[PBEsol on HSE06 geometries] β-Ga2O3 in C2/m, Fe on Ga's site next to Zr on Ga's site, charge +1, spin 5/2, on the Ga site with 6 O at a mean 2.00 Å and the Ga site with 6 O at a mean 2.00 Å, about C1 symmetry, nucleus: Fe with 6 O at 1.92 to 2.18 Å, part of the defect and with the most spin (remark: transition-metal guests' couplings missed their lab check; the orbital term is left out, and may be large): ⁵⁷Fe Fermi contact coupling = -16.5 MHz, anisotropic ⁵⁷Fe hyperfine coupling constant b (A∥ = a + 2b) = 0.17 MHz